DFT results

* CuPdTiY in F-43m: SevenNet-0 (machine-learned potential) (remark: doubtful: the cell is unstable against strain in DFT) polycrystalline longitudinal elastic wave velocity vl 3.957 km/s, speed of sound (shear waves, polycrystal) 1.245 km/s, θD from elastic constants 159.8 K
* half-Heusler LiMgN: PET-OMAD-S (machine-learned potential) polycrystalline longitudinal elastic wave velocity vl 9.300 km/s, speed of sound (shear waves, polycrystal) 5.779 km/s, θD from elastic constants 873.1 K
* Ba5O2S4Sr in C2/m: DFT (PBEsol) polycrystalline longitudinal elastic wave velocity vl 4.218 km/s, speed of sound (shear waves, polycrystal) 2.259 km/s, θD from elastic constants 251.0 K
* Ir4ScY in F-43m: PET-MAD-S 1.6 (machine-learned potential) polycrystalline longitudinal elastic wave velocity vl 4.418 km/s, speed of sound (shear waves, polycrystal) 2.276 km/s, θD from elastic constants 293.4 K